First-principles data

With r²SCAN, we obtain for CaZnOS [P6₃mc, hexagonal] an energy of formation of -2.10 eV/atom. With r²SCAN, we obtain for LaAgSe₂ [P2₁/c, monoclinic] a hole mass in the heaviest direction of 1.66 mₑ, a holes' distance to the next band at their edge of 0.20 eV, an electrons' least distance to the next band, among the states near their edge of 0.78 eV and a holes' least distance to the next band, among the states near their edge of 0.11 eV.